Computed values

At the PBEsol on HSE06 geometries level, a substitutional Pt dopant (Pt<sub>Si</sub>) in c-elemental silicon (charge +1, spin 1/2, about C3v symmetry, nucleus: Pt with 4 Si at 2.36 to 2.37 Å, part of the defect, 2.37 Å from the atom with the most spin) (remark: transition-metal guests' couplings missed their lab check; much of the isotropic part may be the PAW potential's error; the orbital term is left out, and may be large) shows an average of the three principal values of the ¹⁹⁵Pt hyperfine tensor of -48 MHz.